InGa<sub>3</sub>Al<sub>2</sub>P<sub>6</sub> (indium gallium aluminum phosphide) (space group C222), neutral Ga<sub>i</sub> center, supercell size: 24 atoms, reference: pure elements by HSE (remark: doubtful: it includes the strain energy of another functional's geometry) → energy of formation 4.25 eV
Hf<sub>2</sub>V<sub>3</sub>Pt intermetallic (space group R-3m), neutral Pt<sub>V</sub> center, supercell size: 24 atoms, reference: pure elements by PET-MAD-S 1.6 (machine-learned potential) → energy of formation -2.15 eV
MgAu<sub>6</sub>In intermetallic (space group P-6m2), neutral Vac<sub>Au</sub> center (site 1 of 2), supercell size: 24 atoms, reference: pure elements by GGA-PBEsol → energy of formation 0.57 eV
MgZn3SSe3 (space group Cm), neutral Mg vacancy, 32-atom cell, from the pure elements by GGA-PBEsol → energy of formation 4.79 eV
SrBPO5 (space group P3121), neutral O vacancy (next to 2 B), 24-atom cell, from the pure elements by MACE-MPA-0+D3(BJ) (machine-learned potential) → energy of formation 6.63 eV
ordered Sn<sub>0.125</sub>Ge<sub>0.25</sub>Si<sub>0.625</sub> (space group P-42m), neutral Ge<sub>Si</sub> center (next to 4 Si), supercell size: 32 atoms, reference: pure elements by OFR2 (remark: doubtful: it includes the strain energy of another functional's geometry) → energy of formation -0.01 eV
Mn3ZnF8 (space group C222), neutral F vacancy (site 2 of 3), 36-atom cell, from the pure elements by r²SCAN (remark: not the ground state) → energy of formation 5.73 eV
HfAsO<sub>4</sub>F (space group C2/m), neutral As<sub>i</sub> center, supercell size: 28 atoms, reference: pure elements by GGA-PBEsol → energy of formation 1.93 eV
Y<sub>3</sub>Ag<sub>3</sub>SnSe<sub>8</sub> (yttrium silver tin selenide) (space group R-3m), neutral Y<sub>Ag</sub> center, supercell size: 30 atoms, reference: pure elements by GAM (remark: doubtful: it includes the strain energy of another functional's geometry) → energy of formation -3.18 eV
Cs<sub>2</sub>SnCl<sub>4</sub>Br<sub>2</sub> (space group I4/mmm), neutral Cs<sub>i</sub> center, supercell size: 36 atoms, reference: pure elements by PET-OMat-S (machine-learned potential) → energy of formation -1.49 eV
PtPd<sub>3</sub>In<sub>4</sub> intermetallic (space group R-3m), neutral Vac<sub>In</sub> center (next to 5 Pd and 3 Pt), supercell size: 32 atoms, reference: pure elements by r²SCAN (remark: doubtful) → energy of formation 1.31 eV
ZnHfN2 (space group I-42d), neutral Zn-on-Hf antisite, 32-atom cell, from the pure elements by PET-OMat-S (machine-learned potential) → energy of formation 6.40 eV
PdGaO2 (space group P63/mmc), neutral Ga vacancy, 32-atom cell, from the pure elements by MS-PBEl (remark: doubtful: it includes the strain energy of another functional's geometry) → energy of formation 6.18 eV
Ca<sub>2</sub>PdIn intermetallic (space group P4/mmm), neutral H<sub>i</sub> center, supercell size: 32 atoms, reference: pure elements by HSE (remark: doubtful: it includes the strain energy of another functional's geometry) → energy of formation -0.35 eV
TiSn<sub>3</sub>S<sub>2</sub>Se<sub>6</sub> (space group P3m1), neutral Se<sub>S</sub> center (site 2 of 2), supercell size: 36 atoms, reference: pure elements by r2SCAN+D3(BJ)-ATM (remark: doubtful: it includes the strain energy of another functional's geometry) → energy of formation 0.20 eV
SrMgIrO<sub>6</sub> (strontium magnesium iridium oxide) (space group P312), neutral Sr<sub>i</sub> center, supercell size: 27 atoms, reference: pure elements by MACE-MPA-0 (machine-learned potential) → energy of formation -5.12 eV
Ga<sub>5</sub>AlAsSb<sub>5</sub> (space group Pm), neutral Al<sub>Ga</sub> center (site 1 of 5), supercell size: 24 atoms, reference: pure elements by SG4 → energy of formation 0.04 eV
MnFe3Co3Pt (space group P4mm), neutral Co vacancy (next to 6 Co, 2 Fe, 2 Mn and 2 Pt), 32-atom cell, from the pure elements by MACE-MPA-0 (machine-learned potential) (remark: not the ground state) → energy of formation 1.54 eV
CaMgCu intermetallic (space group P31m), neutral Vac<sub>Cu</sub> center (next to 6 Ca and 3 Mg), supercell size: 27 atoms, reference: pure elements by GGA-PBEsol → energy of formation 0.32 eV
ScRhCu<sub>2</sub> intermetallic (space group P4/mmm), neutral Vac<sub>Sc</sub> center, supercell size: 32 atoms, reference: pure elements by GGA-PBEsol → energy of formation 3.37 eV
HfSnS<sub>4</sub> (hafnium tin sulfide) (space group P3m1), neutral Hf<sub>Sn</sub> center (site 1 of 2), supercell size: 48 atoms, reference: pure elements by rVV10 → energy of formation -3.04 eV
BiInTe3 (space group P-1), neutral Bi-on-Te antisite (next to 3 Bi), 30-atom cell, from the pure elements by r2SCAN+D3(BJ) (remark: doubtful) → energy of formation 1.05 eV
VPd14Al (space group P4/mmm), neutral V-on-Pd antisite (site 4 of 5), 32-atom cell, from the pure elements by GGA-PBEsol → energy of formation -0.54 eV
Ru2Co3NiAl6 (space group Pmmm), neutral Al vacancy (next to 6 Al, 4 Co and 4 Ru), 24-atom cell, from the pure elements by r²SCAN → energy of formation 4.41 eV
Si<sub>5</sub>CGe<sub>4</sub> (space group I-4), neutral Vac<sub>C</sub> center, supercell size: 40 atoms, reference: pure elements by optPBE-vdW (remark: doubtful: it includes the strain energy of another functional's geometry) → energy of formation 2.09 eV
CaZn (space group Cmcm), neutral Ca interstitial, 24-atom cell, Ca-rich by SOGGA11 (remark: doubtful: it includes the strain energy of another functional's geometry) → energy of formation 2.91 eV
Sn2GeSi (space group P-6m2), neutral Li interstitial, 32-atom cell, from the pure elements by PET-OMat-S (machine-learned potential) → energy of formation -0.37 eV
ordered Hf<sub>0.8</sub>Ti<sub>0.2</sub>S<sub>2</sub> (space group P-3m1), neutral Vac<sub>S</sub> center (site 1 of 5), supercell size: 45 atoms, reference: pure elements by rVV10 → energy of formation 4.02 eV
Ba2In2O5 (space group Pmm2), neutral O vacancy (site 2 of 4), 36-atom cell, from the pure elements by r²SCAN → energy of formation 3.69 eV
RuRhZnSn intermetallic (space group F-43m), neutral Sn<sub>Rh</sub> center, supercell size: 32 atoms, reference: pure elements by GGA-PBEsol → energy of formation 2.98 eV
Ca<sub>2</sub>PbI<sub>6</sub> (calcium lead iodide) (space group P-31m), neutral O<sub>i</sub> center, supercell size: 27 atoms, reference: pure elements by MACE-MPA-0+D3(BJ) (machine-learned potential) → energy of formation -0.88 eV
MgLa<sub>7</sub> intermetallic (space group Fm-3m), neutral Mg<sub>La</sub> center (next to 12 La), Mg-rich case, periodic cell with 32 atoms by GGA-PBEsol → energy of formation 0.14 eV